Computed values

Formula; Symmetry; System; Method; Remark; Result
chalcopyrite CuSe2Tl; -; (1 1 0) surface plane, 4.1 Å slab; revPBE; -; calculated smallest direct gap 0.274 eV
Ge2SnSiO8; P1; -; MACE-MPA-0 (machine-learned potential); -; elastic Debye temperature 305.5 K
GaInN2; Pmc21; -; DFT (LDA); -; volume 13.0 Å³ per atom
wurtzite cadmium monoxide; -; neutral hydrogen in an interstitial position, 36-atom host supercell; DFT-PBEsol; -; largest shift of a host atom 0.850 Å
Au7Cu; Fm-3m; -; optB88-vdW; -; formation energy 0.01 eV per atom
AlGa; P4/mmm; -; DFT-PBE; doubtful: the cell and its end members may not have kept one structure; energy of mixing from Al and Ga in the Fm-3m structure 44.14 meV/atom
Li2IrGa; F-43m; (110) surface, 4.2 Å film; DFT (r2SCAN); doubtful: it includes the strain energy of another functional's geometry; surface energy 0.99 J/m²
Ba2ScCAs; P-6m2; (11-20) surface, 8.3 Å film; DFT-PBE; -; work function 2.65 eV
S7SeW4; P3m1; substitutional iron impurity at the tungsten site (site 1 of 4), 1 of 16 replaced; PBE+D3(BJ); -; "net spin moment of the cell 2 μB; largest spin moment on one atom 1.752 μB"
Br3ClCs4; Im-3m; -; DFT-PBEsol; -; mean electron effective mass 0.30 electron masses
MoSi3V4; I4/mcm; -; PET-MAD-S 1.6 (machine-learned potential); -; formation energy -0.56 eV per atom
Co2IrNi; P3m1; substitutional iron impurity at the nickel site (next to 6 Co and 6 Ni), with 25% iron; DFT-PBE; -; "density of states within about 0.4 eV of the Fermi level 1.236 states/eV per atom; spin polarisation near the Fermi level -25.58 %; net spin moment of the cell 18.63 μB; largest spin moment on one atom 2.514 μB"
Ge3C; P-4m2; Al substituting for C, 1 in 8; PET-OMat-S (machine-learned potential); -; substitution energy -0.63 eV
CaGeLi2O3S; Cm; substitutional antimony impurity at the germanium site, 1 of 4 replaced; HSE06@PBE; -; "calculated widest gap near the Fermi level 1.963 eV; calculated gap between filled and empty levels 1.149 eV; net spin moment of the cell 1 μB; largest spin moment on one atom 0.174 μB"
Al6O; R-3m; -; WC; doubtful: it includes the strain energy of another functional's geometry; formation energy -0.43 eV per atom
Ga4In2S3Se3; Cm; two-dimensional crystal, 2L; DFT (LDA); doubtful; electron affinity 4.68 eV